O interstitial in low-density amorphous InGaZnO4 (4.75 g/cm³), peroxide site, bond lengths at q = 0: O(1)–Zn 2.01 Å, O(1)–In 2.25 Å, O(2)–Ga 1.90 Å, O(2)–In 2.27 Å by DD-PBE0 (remark: a learned potential made the glass; not checked against measurements, and a related check on crystals missed; a single hole may be bound too weakly; one site in one model; includes a lasting rearrangement of the glass; a lower form of another sort isn't counted) → E_c − ε(0/-1) 1.21 eV, E_c − ε(-1/-2) 1.96 eV, ε(0/-1) − E_v 2.91 eV, ε(-1/-2) − E_v 2.16 eV